Calculated properties

| Crystal | Symmetry | Case | Theory | Remark | Result |
|---|---|---|---|---|---|
| Cd₃₀RaS₃₁ | R3̄ | - | DFT-r2SCAN | - | rigidity modulus 36 GPa; Young's modulus 93 GPa |
| Th₂FrAs₃ | P6₃/mmc | - | r2SCAN+rVV10 | - | bulk modulus B0 51 GPa |
| Zn₄Se₃Cl₂ | P2₁ | - | r2SCAN+rVV10 | - | ΔEf -0.98 eV atom⁻¹ |
| Pd₂NiTe₄ (0001) | P3m1 | - | RPBE | - | RPBE adsorption energy of O 1.86 eV; E_ads of OH (RPBE) 1.01 eV; difference in adsorption energy (O minus OH) calculated with the RPBE functional 0.85 eV |
| MoThNa₂O₆ | Pna2₁ | - | DFT-r2SCAN | - | ΔEf -2.70 eV atom⁻¹ |
| TlNbB | Cmcm | - | DFT-r2SCAN | - | V/N 16.8 Å^3/atom |
| SrCa3Ni13 | R3m | - | DFT-r2SCAN | - | V/N 15.4 Å^3/atom |
| Ag₂CuNa₂CsSb₂ | C2/m | - | r2SCAN+rVV10 | - | ΔEf -0.33 eV atom⁻¹ |
| Mn7Fe5Ge6 | Amm2 | (101) surface | DFT-r2SCAN | - | surface energy σ 1.40 J m⁻² |
| BiLu₂O₂ | Amm2 | - | r2SCAN+rVV10 | - | ΔEf -2.87 eV atom⁻¹ |
| Sb₃₂O₄₇Se | P1 | - | r2SCANh | - | calculated energy gap 2.93 eV |
| Ti2TaC3 | P4/nmm | - | DFT-r2SCAN | - | mass per unit volume 8.23 g/cm^3; energy relative to competing phases 35 meV per atom; E_coh 7.61 eV atom⁻¹; DOS at EF 0.24 per eV per atom |
| HfSc₂O₅ | Cmcm | - | DFT-r2SCAN | - | V/N 13.4 Å^3/atom |
| VRh4Zn5 | Cmmm | - | DFT-r2SCAN | - | rigidity modulus 76 GPa; Young's modulus 198 GPa |
| Nb₁₂TiTl₂O₃₃ | Cmmm | - | DFT-HSE06 | - | calculated energy gap 3.26 eV |
| GeIrO4 | Cmmm | - | DFT-HSE06 | the magnetic order is undecided | magnetization M 0.00 μB per atom |
| NiPd3Si4 | C2/m | - | DFT-r2SCAN | - | bulk modulus B0 159 GPa |
| Al2CS | P-3m1 | (0001) surface | DFT-r2SCAN | - | ionization energy 5.84 eV |
| Zn₂Hg₂Se₃S | Pc | - | DD-r2SCANH with spin-orbit coupling | - | smallest vertical gap relative to the band gap Eg, both from DD-r2SCANH 0.00 eV |
| In4PbBi3 | I4/mcm | (101) surface | r2SCAN+rVV10 | perhaps lowered by a distortion | surface energy σ 0.48 J m⁻² |
| Mg₃Se₂S | Cmc2₁ | - | r2SCAN+rVV10 | - | bulk modulus B0 54 GPa |
| GaRbF₃ | P4/nmm | - | DFT-r2SCAN | - | V/N 16.8 Å^3/atom |
| Al₂SrC₂ | P3̄m1 | - | r2SCANh | - | ΔEf -0.23 eV atom⁻¹ |
| Te₃SO₁₂ | P1̄ | - | r2SCAN+D4 | - | ΔEf -1.02 eV atom⁻¹ |
| NbMg₂Na₃O₆ | C2/m | - | DFT-r2SCAN | - | magnetization M 0.00 μB per atom |
| Al₃MoHf₂ | P6₃/mmc | - | DFT-r2SCAN | - | RMS Fermi velocity vF,rms 2.37 10⁵ m/s; plasma frequency ωp along a 2.24 eV; ħω_p,b 2.24 eV; intraband plasma frequency for c-axis polarisation 3.12 eV |
| Ta₂Hf₂C₃ | C2/m | - | DFT-r2SCAN | - | bulk modulus B0 231 GPa |
| Mn6Si5 | Ibam | - | DFT-r2SCAN | - | rigidity modulus 94 GPa; Young's modulus 235 GPa |
| Au₃YSm₂Sb₄ | R3̄m | - | DFT-r2SCAN | 4f moments left out | magnetization M 0.00 μB per atom |
| Ni2RuRe3O11F | Amm2 | - | PBE0 | - | mass per unit volume 8.33 g/cm^3; energy relative to competing phases 75 meV per atom |
| Al₂₂GaGdGe₆O₄₈ | P1 | - | DFT-r2SCAN | - | ΔEf -2.92 eV atom⁻¹ |
| AlPt₆Co₃Nb₂₀ | Pm | - | DFT-r2SCAN | - | V/N 16.5 Å^3/atom |